Computed values

Crystal  Space group  Case  Functional  Remark  Result
gas-phase fragmentation of the MgH(NH2)⁻ anion to Mg(NH2)⁻ and atomic hydrogen  -  -  ωB97M-V//ωB97X-D3(BJ)  not checked against measurements; the ion is at best metastable  energy of dissociation at 0 K 2.01 eV
tetragonal (P42/nmc) Hf0.5Zr0.5O2 with Ca on 6.25% of the cation sites and compensating vacancies on 3.12% of the O sites  -  clamped to the polar phase's (001) plane at 0% biaxial strain, in its own lowest orientation, one quasi-random Hf15Zr15Ca2O62 cell  PBEsol  the same calculation in r2SCAN+rVV10 missed its lab check; the tetragonal cell is distorted, and is tetragonal only on average  direction-averaged clamped-strain static permittivity 33.0; static permittivity normal to the film at fixed strain, with its fourfold axis in the film's plane 38.0; lowest principal static dielectric constant at constant strain 25.7; intermediate principal component of the static permittivity tensor (clamped) 31.3; highest principal static k value at fixed strain 42.0
one N atom replacing one O atom in amorphous In-Ga oxide (In:Ga atomic ratio 3:1)  -  O site, d(In–O) = 2.06, 2.07, 2.10 Å in the defect-free cell  HSE06  a learned potential made the glass; not checked against measurements, and a related check on crystals missed; a single hole may be bound too weakly; one site in one model  U_eff 0.69 eV
MoHCl3(ads) → MoCl3(ads) + H(ads) on the Mo(110) surface  -  -  r2SCAN+rVV10//rev-vdW-DF2  the same calculation in rev-vdW-DF2 missed its lab check; further bonds break past the saddle  activation energy (E_a) relative to the adsorbed reactant state 0.65 eV
Nb5Pt3O  #193  at the r2SCAN equilibrium geometry  PBEsol  -  G/A (ballistic) across (0001) 0.558 ×10¹⁵ S/m²; G/A (ballistic) across (10-10) 0.292 ×10¹⁵ S/m²; G/A (ballistic) across (11-20) 0.294 ×10¹⁵ S/m²; G/A (ballistic) across (10-11) 0.505 ×10¹⁵ S/m²
TiAlN2  #141  vacancy-assisted silicon migration, ordered alloy, substitutional on the N site, paired with a N vacancy  RPBE on r2SCAN geometries  the same calculation in r2SCAN missed its lab check  Q at fixed vacancy concentration 2.36 eV
gas-phase cleavage of the Cu⁺–Br bond in CuBr⁺ to give Cu⁺ and Br  -  -  ωB97M-V//ωB97X-D3(BJ)  not checked against measurements; includes a large, rough spin-orbit shift  energy of dissociation at 0 K 1.49 eV
boron nitride  #216  γ-line for a rigid shift of 1/2[1-10] on the (111) plane, shuffle-type slip, 10×10²⁰ h⁺/cm³ of free carriers  r2SCAN  not checked against measurements  unstable stacking fault energy γ_usf with relaxation only normal to the slip plane 7234 mJ/m²; normalized displacement at the GSFE curve maximum, with atoms relaxed only normal to the fault plane 0.5; maximum restoring stress, relaxation along the plane normal only 92.95 GPa
CF precursor or reactant on an unpassivated α-Al2O3(0001) surface  -  molecularly adsorbed at 0.73 per nm²  r2SCAN+rVV10  at best metastable, as a reacted form is lower in r2SCAN+rVV10  net charge of the adsorbed species by Bader partitioning -0.26 e; adsorption-induced change in vacuum level, ΔE_vac 0.17 eV; absolute net spin population of the adsorbate from Hirshfeld analysis 0.77 Bohr magnetons
near-interface P–H complex (P on the Si site) in SiO2/Si(001)  -  3.7 Å deep in Si, measured from interface 1  HISS  one site in one model; its depth differs with its charge; not checked against measurements  binding energy with respect to atomic H (positive = exothermic binding), q = +1 → +1 0.99 eV
O vacancy decorated with 2 H atoms close to the a-Al2O3/bixbyite-In2O3(001) interface  -  5.2 angstroms inside the Al2O3 (amorphous) from interface 1  r2SCAN  one site in one model; the passivant doesn't stay bonded at the defect; this method missed its lab check  length of the O-H bond, charge +4 0.962 angstrom; harmonic O-H stretch wavenumber, charge state +4 3803 cm^-1; fundamental O-H stretch frequency (anharmonic), charge state +4 3636 cm^-1; harmonic ω(O-D) at charge state +4 2768 cm^-1; anharmonic O-D stretch wavenumber at charge state +4 2679 cm^-1
CH3C(CH)O(a) → CH3CO(a) + CH(a) on the ruthenium (0001) surface  -  -  RPBE//rev-vdW-DF2  -  activation energy (E_a) relative to the adsorbed reactant state 0.60 eV